First-principles data

Ca-Ir-Zn-Ga compound Ca₂Ir₃ZnGa₄ (P4̄m2, #115) | DFT (r2SCAN) | nearest-neighbour Ir–Ga distance: 2.48 Å | nearest-neighbour Zn–Ga distance: 2.52 Å | nearest-neighbour Ca–Ir distance: 3.13 Å
BaAu₂SnSeS₃ (P1, #1) | r2SCAN+rVV10 | avg. Bader charge (Ba): 1.56 e | avg. Bader charge (Au): 0.05 e | avg. Bader charge (Sn): 1.48 e | avg. Bader charge (Se): -0.68 e | avg. Bader charge (S): -0.82 e
LiVO₂ (lithium vanadium oxide) (C2/m, #12) | r2SCAN+U | per-atom electron population of the occupied V(3d) states: 3.2 | vanadium 3d band centre (filled states only, valence band top at zero): -2.65 eV | per-atom electron population of the occupied O(2p) states: 5.1 | oxygen 2p band centre (filled states only, valence band top at zero): -4.51 eV
MgInGaTe₄ (magnesium indium gallium telluride) (I4̄, #82) | r2SCAN+rVV10 | Pugh's ductility index (B/G): 1.84 | speed of sound (longitudinal): 3.19 km s⁻¹ | S-wave velocity V_S: 1.79 km s⁻¹ | Debye-averaged speed of sound: 1.99 km s⁻¹ | Debye temperature: 184 K | theoretical minimum κ_L: 0.36 W/mK
Ta3Nb3Pt2 (R32) | DFT (r2SCAN) | nearest-neighbour Ta–Nb distance: 2.58 Å | nearest-neighbour Ta–Pt distance: 2.85 Å
Li₃VS₄ (lithium vanadium sulfide) (P4̄3m, #215) | r2SCAN+rVV10 | avg. Bader charge (Li): 0.88 e | avg. Bader charge (V): 1.59 e | avg. Bader charge (S): -1.06 e
Cs₃Zr₇BCl₂₀ (R3̄c, #167) | r2SCAN+rVV10 shifted to the HSE06 gap | calculated excess of the optical onset over the energy gap: 0.03 eV | E_onset (direct absorption, α = 10/μm): 2.05 eV | α at 589 nm (direct transitions only): 11 per μm | limiting efficiency of a 0.5-micrometre-thick solar cell based on the direct absorption spectrum: 15.7 %
La3Ni7Cu2 (R-3m) | DFT (r2SCAN) | C11: 173 GPa | C12: 104 GPa | C13: 84.9 GPa | C33: 184 GPa | C44: 31.2 GPa | C14: 5.8 GPa
LaNiNpO₆ (lanthanum nickel neptunium oxide) (P3̄1c, #163) | r2SCAN+U | magnitude of the spin contribution to the nickel magnetic moment in the presence of SOC: 1.67 μB
C₃₀H₂₄Cl₂N₈O₂ (P1̄, #2) | r2SCAN+rVV10 shifted to the HSE06 gap | E_onset (direct absorption, α = 1/μm): 3.65 eV | calculated excess of the optical onset over the energy gap: 0.03 eV | E_onset (direct absorption, α = 10/μm): 3.70 eV | α at 589 nm (direct transitions only): 0.00 per μm | limiting efficiency of a 0.5-micrometre-thick solar cell based on the direct absorption spectrum: 0.7 %
Zr-Au-Al compound ZrAuAl₂ (Cmcm, #63) | DFT (r2SCAN) | interband part of Im ε(ω) at a photon energy of 3 eV: 15 | interband part of Im ε(ω) at a photon energy of 5 eV: 12
monoclinic NbTe2 (C2/m) | r2SCAN+rVV10 | ⟨ε_2^inter⟩ (800–2500 nm): 20
PbNi(SeO₄)₂ (R3̄, #148) | r2SCAN+U | electron band mass: 0.69 m_0
spodiosite-type Ca₂CrO₄Cl | r2SCAN+U | rate of change of the band gap with pressure: 7.1 meV/GPa | calculated slope of E_g versus the natural logarithm of volume: -0.45 eV | calculated rate of change of the minimum vertical gap with the natural logarithm of volume: -0.37 eV | log-log slope of magnetic moment versus volume: 0.10 | B: 62.9 GPa
CaZnSnO₄ (calcium zinc tin oxide) (Imma, #74) | DFT (r2SCAN) | per-atom electron population of the occupied Zn(3d) states: 10 | zinc 3d band centre (filled states only, valence band top at zero): -4.38 eV | per-atom electron population of the occupied Sn(5s) states: 0.7 | tin 5s band centre (filled states only, valence band top at zero): -6.49 eV | per-atom electron population of the occupied Sn(5p) states: 0.9 | tin 5p band centre (filled states only, valence band top at zero): -4.01 eV
Ca-Co-Ga compound CaCo₂Ga (Pmma, #51) | DFT (r2SCAN) | avg. Bader charge (Ca): 1.33 e | avg. Bader charge (Co): -0.32 e | avg. Bader charge (Ga): -0.70 e
K3MnIn3Br8 (R-3m) | r2SCAN+U+rVV10 | N_V (300 K): 2.7e+20 cm⁻³ | energy offset ΔE to the next same-spin valence band: 0.00 eV | depth of the opposite-spin valence-band top below the VBM: 0.01 eV
SrAuScSe3 (P21/m) | DFT (r2SCAN) | Sc quadrupolar coupling magnitude: 6.84 MHz | highest Sc NQR frequency: 1.38 MHz
LaYCu₂O₂S₂ (P4mm, #99) | DFT (r2SCAN) | mean atomic volume: 16 Å³/atom
Ti₈ON₄ (P4̄m2, #115) | hybrid DFT (HSE06) | calculated E_g: 0.0 eV
Na₂CrHf₂Te₆ (sodium chromium hafnium telluride) (C2/m, #12) | r2SCAN+rVV10 | DOS at the Fermi level: 0.13 per eV per atom
K₂ScHBr₆ (P1̄, #2) | hybrid DFT (HSE06) | calculated E_g: 4.5 eV
Rb₃ScAs₂ (rubidium scandium arsenide) (Ibam, #72) | r2SCAN+rVV10 | calculated E_g: 1.0 eV
ZrFe6Al6 (Immm) | DFT (r2SCAN) | magnetic moment per atom: 0.9 Bohr magnetons per atom
Y-Ni-In compound YNi₄In (Cmmm, #65) | DFT (r2SCAN) | free-carrier plasma energy without interband screening: 4.09 eV | lowest plasmon frequency: 13.18 eV | plasmonic figure of merit −ε′/ε″ at 633 nm: 0.53 | solar-weighted absorptance of an optically thick sample: 35 % | T_lum (film thickness 10 nm): 28 % | hyperbolic bandwidth: 0.00 eV
Hf₃ZnO (hafnium zinc oxide) (Cmcm, #63) | DFT (r2SCAN) | plasma frequency: 3.80 eV | Fermi velocity v_F (rms): 4.21 ×10⁵ m/s | bulk resistivity × electron mean free path: 15.0 ×10⁻¹⁶ Ω m² | smallest principal plasma frequency: 2.24 eV | maximum plasma frequency: 5.37 eV | resistivity scaling figure of merit ρλ for the best axis: 8.03 ×10⁻¹⁶ Ω m²
Hf-Ti-Sn compound Hf₂Ti₃Sn (Fmmm, #69) | DFT (r2SCAN) | DOS at the Fermi level: 0.61 per eV per atom
Ba3FeRhO6 (R-3c) | r2SCAN+U | calculated E_g: 1.8 eV
La-Ir-Au compound La₄IrAu₂ (C2/m, #12) | DFT (r2SCAN) | ρλ along the worst axis: 26.3 ×10⁻¹⁶ Ω m² | transport spin polarization: 1 %
SrMnGaP (strontium manganese gallium phosphide) (P4/nmm, #129) | r2SCAN+rVV10 | mean Bader atomic volume of strontium: 20.1 Å3 | mean Bader atomic volume of manganese: 12.4 Å3 | mean Bader atomic volume of gallium: 28.5 Å3 | mean Bader atomic volume of phosphorus: 27.2 Å3
Hf-Ru-In compound Hf₂RuIn (P4/mmm, #123) | DFT (r2SCAN) | reflectance at 450 nm: 54 % | reflectance at 550 nm: 53 % | reflectance at 633 nm: 56 % | reflectance at 650 nm: 57 %
Ni-Pt-Ga compound NiPt₅Ga₂ (Pbam, #55) | DFT (r2SCAN) | per-atom electron population of the occupied Ni(3d) states: 8.7 | nickel 3d band centre (filled states only, Fermi level at zero): -1.95 eV | per-atom electron population of the occupied Pt(5d) states: 9.0 | platinum 5d band centre (filled states only, Fermi level at zero): -3.45 eV | per-atom electron population of the occupied Ga(4s) states: 1.2 | gallium 4s band centre (filled states only, Fermi level at zero): -7.03 eV